Calculated properties

crystal, symmetry, method, result
SrCa3Zr4O12, Pm, r²SCAN, average distance from Sr to its 8 nearest neighbors 2.661 Å; average distance from Ca to its 8 nearest neighbors 2.585 Å
BaSr3Sn2O8, Cm, PBEsol, average distance from Sr to its 8 nearest neighbors 2.722 Å; average distance from Ba to its 8 nearest neighbors 2.786 Å
Sr2CaCu3O6, C2/m, r²SCAN, average distance from Sr to its 8 nearest neighbors 2.586 Å; average distance from Ca to its 8 nearest neighbors 2.531 Å
SrCaU2O8, P2/m, r²SCAN, average distance from Sr to its 8 nearest neighbors 2.519 Å; average distance from Ca to its 8 nearest neighbors 2.466 Å
SrCaAuAsO6, Cm, HSE06, average distance from Sr to its 8 nearest neighbors 2.604 Å; average distance from Ca to its 8 nearest neighbors 2.560 Å